Q: What does RPBE//r2SCAN+rVV10 give for a neutral P atom on Si's site in bromine-terminated Si(001)-2×1 surface (surface cell area 2.36 nm²) (remark: r2SCAN+rVV10 missed its lab check)?
A: The segregation energy from the ninth atomic layer to the sixth atomic layer (negative if favourable) is 0.00 eV and the segregation energy from the ninth atomic layer to the top atomic layer, with that site's Br gone to the gas as ½ Br2 (negative if favourable) is 0.08 eV.

Q: What does PBEsol (partly with r2SCAN force constants) + T-matrix and Boltzmann transport give for a Bi dopant on an In site (BiIn) in zinc-blende InP (F$\bar{4}$3m) (neutral charge state, defect density 1×10²⁰ cm⁻³) (remark: the same calculation in r2SCAN missed its lab check; from a small supercell, whose images affect the defect strongly)?
A: The mean phonon-defect scattering rate from the mass change alone (0.5 THz) is 0.046 ns⁻¹, the mean phonon-defect scattering rate from the mass change alone (1 THz) is 1.7 ns⁻¹, the mean phonon-defect scattering rate from the mass change alone (1.5 THz) is 43 ns⁻¹, the mean phonon-defect scattering rate from the mass change alone (2 THz) is 16 ns⁻¹ and the mean phonon-defect scattering rate from the mass change alone (3 THz) is 2.4 ns⁻¹.

Task: estimate the PBEsol on r2SCAN+rVV10 geometries result for rutile TiO2 with 1 Si for Ti in 8 formula units ((110) film at -2% biaxial strain, space group C2/m, the ideal rutile cell's axes a ≤ b) (remark: not checked against measurements; for one orientation of the dopants).
Answer: mean Born effective charge of Ti along a 5.64 e, mean Born effective charge of Ti along b 5.64 e, mean Born effective charge of Ti along c 7.01 e, mean Born effective charge of Si along a 4.65 e, mean Born effective charge of Si along b 4.65 e and mean Born effective charge of Si along c 5.27 e

Q: What does harmonic transition-state theory on rev-vdW-DF2 give for loss of one H atom from adsorbed CH$_3$CH$_2$CH$_3$ to the surface, forming CH$_3$CH$_2$CH$_2$* and H*, on Si-terminated CoSi$_2$(111) (remark: this method missed its lab check on barriers)?
A: The log10 of the forward rate constant in s⁻¹ (200 °C) is 0.0, the log10 of the forward rate constant in s⁻¹ (300 °C) is 2.1, the log10 of the forward rate constant in s⁻¹ (400 °C) is 3.5, the log10 of the backward rate constant in s⁻¹ (300 °C, per site at unit coverages) is 1.5 and the log10 of the reaction probability per collision from the gas (300 °C) is -10.8.

Q: What does ωB97M-V//ωB97X-D3(BJ) give for the reaction HC$_3$N(g) + e⁻ → C$_2$H(g) + CN⁺(g) + 2e⁻ (parent molecule: cyanoacetylene)?
A: The thermochemical threshold energy at 0 K is 20.74 eV.

Q: What does rev-vdW-DF2 give for the MoSi$_2$(112) surface reaction Si$_2$H$_6$* → SiH$_3$SiH$_2$* + H* (tetragonal structure, Si-terminated slab, 16.9 at./nm² of preadsorbed Si) (1.24 nm² surface supercell) (remark: this method missed its lab check on clean surfaces' barriers; the layer has a lower arrangement that the search missed; the surface itself rearranges; counts from the reactant's rearranged layer)?
A: The energy of the transition state relative to the gas-phase reactant is -0.11 eV.

Q: What does r2SCAN+rVV10 give for (Bi, Li) co-doped SrTiO$_3$ perovskite (1 Bi and 1 Li on Sr sites per 4 f.u.) (Pm-symmetry configuration, lowest in energy of those found, stress σ = 0, pseudocubic directions with c ≥ b ≥ a) (remark: this method missed its lab check; the cell is polar, so this may be a frozen ferroelectric's response; omits the quantum motion that keeps real SrTiO3 non-polar)?
A: The soft-mode frequency along a is 88 cm-1, the soft-mode frequency along b is 87 cm-1, the soft-mode frequency along c is 88 cm-1, the soft-mode share of the ionic permittivity along a is 0.11, the soft-mode share of the ionic permittivity along b is 0.19 and the soft-mode share of the ionic permittivity along c is 0.17.

Task: estimate the DFT (PBEsol) result for wurtzite GaN with Ca on 4.17% of the cation sites and Hf on 4.17% of the cation sites (stress-free, one quasi-random Ga44Ca2Hf2N48 cell, uniform polarization reversal through the layered hexagonal structure) (remark: the same calculation in r2SCAN+rVV10 missed its lab check; real films switch at far lower fields).
Answer: intrinsic coercive field from the path's steepest slope (forward) 34.5 MV/cm and intrinsic coercive field from the path's steepest slope (backward) 33.5 MV/cm

Q: What does HSE06 hybrid DFT give for Cu on Hf's site in monoclinic HfO2 (P21/c) (charge -1, spin 1, about C1 symmetry, nucleus: O with 1 Cu at 1.92 Å and 2 Hf at 2.03 to 2.10 Å, 1.92 Å from the atom with the most spin, mean of 2 alike) (remark: the ground state is unsure)?
A: The isotropic ¹⁷O hyperfine coupling a is -34.0 MHz, the axial ¹⁷O hyperfine coupling b (A∥ = a + 2b) is -14.4 MHz, the quadrupole coupling eQVzz/h of ¹⁷O is -4.82 MHz, the field-gradient asymmetry η is 0.32, the net spin on the atom (in its Voronoi cell) is 0.173 electrons and the net s spin on the atom (in its PAW sphere) is 0.009 electrons.

Q: What does PBEsol on r2SCAN+rVV10 geometries give for a Pca2_1 ZrO$_2$ (011) slab in vacuum (8 cation layers) (polarization along c, per 38 Å² cell: 3 H$_2$O on each side, 1 H⁺ removed from the positive side and added to the negative side) (remark: not checked against measurements; rough, as the bare film leaves this phase)?
A: The energy change from the bare film (per cell, taking up H2O, negative if favorable) is -6.705 eV.

Q: What does rev-vdW-DF2 on r2SCAN+rVV10 geometries give for single Ru atom on freestanding GaSe monolayer with one Se vacancy in the top Se layer (remark: not checked against measurements; the highest hop lies on one face, not in the crossing; assumes that the spin changes freely; leaving the opening costs more)?
A: The barrier to pass through the sheet from its deepest site is 5.32 eV.

Q: What does r2SCAN+rVV10//rev-vdW-DF2 give for C40 VSi$_2$ (P6$_2$22) (remark: only collinear orders in a small cell were searched)?
A: The net magnetic moment per formula unit is 0.25 μB and the largest atomic moment is 0.24 μB.

Q: What does RPBE//rev-vdW-DF2 give for CH$_2$NH bound to the Si-terminated (210) face of TiSi (unit cell with b < c < a) (remark: the same calculation in rev-vdW-DF2 missed its lab check)?
A: The adsorption energy (negative if bound) is -0.77 eV and the formation energy (against CH4(g), NH3(g) and H2(g)) is 1.69 eV.

Task: estimate the ωB97X-D3(BJ) result for gaseous MoCl3(OiPr)⁻ (quartet, anion of: trichloro(isopropoxo)molybdenum).
Answer: largest Cl-Mo-O angle 124 degrees

Q: What does optB88-vdW//rev-vdW-DF2 give for SiF$_2$I(ads) on Si-terminated TiSi$_2$(111), C54 phase (remark: the same calculation in rev-vdW-DF2 missed its lab check)?
A: The formation energy (against HF(g), SiH4(g), HI(g) and H2(g)) is -4.11 eV.

Task: estimate the LC-ωPBE-D3(BJ)/SMD//B3LYP-D4 result for the aqueous cleavage of the Ge-Ge bond of GeH2(GeH3)-GeH3 (a cluster model of germanium) by HO2⁻ (keeping its O-O bond) (3 more waters included explicitly, 1 mol dm⁻³ etchant, proceeds directly with no adduct) (remark: this method missed its lab check; the change with temperature is unreliable; ωB97M-V's barriers for Ge and SiGe are far above those from measured etch rates).
Answer: log10 of the Eyring rate per bond in s⁻¹ (80 °C, 1 mol/L of etchant) -5.6

Task: estimate the r2SCAN meta-GGA result for interstitial B in BN (F-43m) (in its lowest form at each charge) (remark: not checked against measurements).
Answer: transition level above valence band (+3/+1) 1.50 eV, pressure coefficient of the transition level's height above the valence band (+3/+1) 9 meV/GPa and pressure coefficient of the transition level's depth below the conduction band (+3/+1) -6 meV/GPa

Q: What does r2SCAN meta-GGA give for vacancy-compensated Lu-doped Pca2₁ ZrO$_2$, Lu on 12.5% of cation sites and vacancies on 3.12% of O sites (zero external stress, single Zr$_{28}$Lu$_4$O$_{62}$ SQS cell, lowest-lying free (unconstrained) switching path found, 32-f.u. cell) (remark: not checked against measurements)?
A: The switching barrier is 6.5 meV per formula unit.

Task: estimate the r2SCAN meta-GGA result for an In atom (neighbours O at 2.07, 2.09, 2.12 and 2.40 Å; nearest metal Ga at 2.92 Å; 2.31 Å from the defect) with the most spin in its sphere at an O vacancy holding one H (charge 0; as H on metal; the missing O was bonded to 3 In; nearest metals In at 2.0 Å, In at 2.3 Å, In at 2.5 Å, In at 3.0 Å and In at 3.5 Å) in amorphous In-Ga-Zn-O (In:Ga:Zn = 3:2:1) (remark: not checked against measurements; a learned potential made the glass; it may ionize in a larger cell; this method's Ga and In couplings were 30 to 70% too small in two measured radicals; the isotropic part lacks core polarization; this form is never the stable one in HSE06).
Answer: isotropic ¹¹⁵In hyperfine coupling 2539 MHz, principal ¹¹⁵In hyperfine value (smallest in size) 2480 MHz, principal ¹¹⁵In hyperfine value (middle in size) 2484 MHz and principal ¹¹⁵In hyperfine value (largest in size) 2654 MHz

Task: estimate the HSE06 on r2SCAN geometries result for an interstitial Rh solute atom in hydrogen-containing amorphous silicon nitride (SiN:H, 20% H) (q = 0, average of the lowest-energy sites of the cells) (remark: not checked against measurements; the glass is a bond-switching model; the glass settled further in some cells; the guest binds to a flaw of the glass in some cells).
Answer: solution energy (against a free Rh atom) -3.11 eV

Task: estimate the PBE0-D3(BJ)//ωB97X-D3(BJ) result for the gas-phase oxidative addition Pt(CH2CHCH2)2 + H2 → PtH2(CH2CHCH2)2 (remark: the same calculation in ωB97M-V missed its lab check on activation energies).
Answer: activation enthalpy at 298 K (from separated reactants, singlet path) 68.7 kJ/mol

Q: What does HSE06 on r2SCAN geometries give for substitutional Sb solute on the C site at a coherent (111) twin boundary in C (Fd$\bar{3}$m) (defect charge of +1) (remark: not checked against measurements)?
A: The segregation energy (on the site nearest the fault plane, negative if bound) is -0.437 eV.

Q: What does LAK on r2SCAN geometries give for an O atom (bonded to 1 In and 2 Ga at 1.83 to 2.11 Å) in amorphous InGaZnO$_4$ with a low mass density of 5.53 g cm⁻³ (undefected host, quenched structure no. 5) (remark: such values missed their lab check; a learned potential made the glass)?
A: The quadrupole coupling C_Q of ¹⁷O is 5.25 MHz.

Task: estimate the r2SCAN meta-GGA result for an unsupported (100) film with a thickness of 2.41 nm, made of CoSi (P2$_1$3) (44-atomic-layer slab, Co/Si termination on both sides, each cleaved 0.87 Å above the next Co/Si layer, in-plane current along the more conductive <100> direction at 300 K, from atomic-sphere projections) (remark: magnetic here, unlike the bulk, perhaps spuriously; functionals differ widely on its moments).
Answer: share of the ballistic conductance (layer 37 from the top, Co) 6.4 %, share of the ballistic conductance (layer 38 from the top, Si) 0.5 %, share of the ballistic conductance (layer 39 from the top, Si) 0.5 %, share of the ballistic conductance (layer 40 from the top, Co) 6.5 %, share of the ballistic conductance (layer 41 from the top, Co) 12.3 % and share of the ballistic conductance (layer 42 from the top, Si) 1.5 %